Simulation summary

Calculations on LaScAl$_{2}$O$_{6}$ (P-3m1) (under biaxial strain of -0.5% in the (10-10) plane) with PBE0 yield a calculated minimum direct band gap of 6.130 eV.
With DFT-PBEsol, we obtain for NaLiB$_{2}$F$_{8}$ (Amm2) (under biaxial strain of +0.5% in the (010) plane) a calculated minimum direct band gap of 8.318 eV.
With DFT-PBE, we obtain for HfGe3O8 (Immm) a calculated minimum direct band gap of 1.357 eV.
Calculations on a 2D slab of BiSb$_{3}$S$_{3}$Te$_{3}$ (under an in-plane biaxial strain of +3%) with DFT-HSE06 yield a calculated minimum direct band gap of 1.335 eV.